First-principles data

| formula | case | functional | remark | quadrupole coupling C_Q of ¹⁷O [MHz] |
|---|---|---|---|---|
| amorphous InGaZnO4 of low density (4.75 g/cm³) | O atom (bonded to 2 In and 1 Ga at 1.89 to 2.15 Å), defect-free, quenched sample 6 | LAK on r2SCAN geometries | such values missed their lab check; a learned potential made the glass | 4.88 |